{"compound": "ordered Hf0.5Zr0.5O2", "space_group": "Pc", "system": "Fe substituting for Hf (Fe(Hf)), net spin 4 μB at charge +2 and 5 μB at charge +1, in a metastable form at charge +2", "method": "HSE06", "remark": "the same atoms are lower as another defect; may be a broken-symmetry spin state; the spin is unsure; the host also self-traps holes; from an extrapolated curve; such barriers missed their lab check, and real ones can be far lower", "Marcus barrier for hole capture in charge state +1 [eV]": 0.12}
{"compound": "monoclinic hafnium(IV) oxide", "system": "Sn-H pair (Sn(Hf)–H(i)), net spin 1 μB at charge 0 and 0 μB at charge -1, in a metastable form at charge -1", "method": "HISS", "remark": "one charge is never the lowest (negative U); the host also self-traps holes; such barriers missed their lab check, and real ones can be far lower", "Marcus barrier for hole capture in charge state -1 [eV]": 2.28}
{"compound": "3C-gallium monophosphide", "system": "Sb substituting for Ga (Sb(Ga)), net spin 1 μB at charge +1 and 0 μB at charge 0", "method": "HISS", "remark": "other motions may carry the capture; such barriers missed their lab check, and real ones can be far lower", "activation barrier for capture of an electron at charge +1, Marcus model [eV]": 0.29}
{"compound": "diamond cubic elemental silicon", "space_group": "Fd-3m", "system": "Au-Bi pair (Au(Si)–Bi(Si)), net spin 3 μB at charge +1 and 2 μB at charge 0, in a metastable form at charge 0", "method": "HISS", "remark": "the spin is unsure; such barriers missed their lab check, and real ones can be far lower", "activation barrier for capture of an electron at charge +1, Marcus model [eV]": 2.21, "Marcus barrier for hole capture in charge state 0 [eV]": 0.19}
{"compound": "disilicon dinitride oxide (Si2N2O)", "space_group": "Cmc21", "system": "antisite O on the N sublattice (O(N)), net spin 0 μB at charge -1 and 1 μB at charge -2, in a metastable form at charge -2", "method": "r2SCAN", "remark": "one charge is never the lowest (negative U); one charge would lose its carrier to a band; from an extrapolated curve; such barriers missed their lab check, and real ones can be far lower", "activation barrier for capture of an electron at charge -1, Marcus model [eV]": 0.54}
{"compound": "wurtzite aluminium nitride", "space_group": "P63mc", "system": "Ga-vacancy pair (Ga(Al)–V(Al)), net spin 3 μB at charge 0 and 2 μB at charge -1", "method": "HISS", "remark": "such barriers missed their lab check, and real ones can be far lower", "Marcus barrier for hole capture in charge state -1 [eV]": 0.77}
{"compound": "4H-carborundum", "system": "Al-Ge pair (Al(Si)–Ge(Si)), on the hexagonal site of Si and the hexagonal site of Si, net spin 1 μB at charge 0 and 0 μB at charge -1", "method": "DD-r²SCAN", "remark": "the pair isn't bound at some charges; such barriers missed their lab check, and real ones can be far lower", "Marcus barrier for hole capture in charge state -1 [eV]": 0.02}
{"compound": "alpha-quartz SiO2", "space_group": "P3221", "system": "Mg on Si's site next to P on Si's site, net spin 0 μB at charge +1 and 1 μB at charge 0, in a metastable form at charge 0", "method": "HISS", "remark": "it has rearranged away from the named sites; a lower electronic state was found; one vibration describes it poorly; such barriers missed their lab check, and real ones can be far lower", "activation barrier for capture of an electron at charge +1, Marcus model [eV]": 0.29, "Eb,p (classical, CC diagram, q = 0 before capture) [eV]": 1.21, "Marcus barrier for hole capture in charge state 0 [eV]": 0.43}
{"compound": "monoclinic gallium sesquioxide", "system": "Zr-vacancy pair (Zr(Ga)–V(Ga)), on the Ga site with 4 O neighbours at a mean 1.84 Å and the Ga site with 4 O neighbours at a mean 1.84 Å, net spin 2 μB at charge +2 and 1 μB at charge +1", "method": "HISS", "remark": "the same atoms are lower as another defect; one charge is never the lowest (negative U); the pair isn't bound at some charges; the carrier changes its orbital on the way; one vibration describes it poorly; the host also self-traps holes; such barriers missed their lab check, and real ones can be far lower", "Marcus barrier for hole capture in charge state +1 [eV]": 0.02}